Formula  Symmetry  Functional  Computed band gap [eV]
Rb3NpSb2Te6  C2/m  r²SCAN+rVV10  1.4
RbHg2RuBr8  P-1  hybrid DFT (HSE06)  1.9
CrPd14Bi  P4/mmm  DFT (r2SCAN)  0.0
Mo6GaSi  Pm-3  DFT (r2SCAN)  0.0
GeSCl  Cm  hybrid DFT (HSE06)  2.4
K2Zn5As4  Cmcm  DFT (r2SCAN)  0.6
KNaMg2Si4O10F2  C2/m  GW (G0W0@r²SCAN)  9.2
TiTaMo  P3m1  DFT (r2SCAN)  0.0
Na2Sc2RuO6  C2/m  DFT (r2SCAN)  0.7
Fr2NaYF6  Fm-3m  DFT (r2SCAN)  7.5
Y6BiAs2P3  C2/m  hybrid DFT (HSE06)  0.0
BaNiPu2S4  Cmcm  DFT (r2SCAN)  0.0
CsLiCeCl5  C2/c  hybrid DFT (HSE06)  4.8
C18H13BF2N2O3  P-1  hybrid DFT (HSE06)  2.1
Rb2CeBr2Cl4  I4/mmm  hybrid DFT (HSE06)  2.9
MgFeO3  Pnma  hybrid DFT (HSE06)  0.0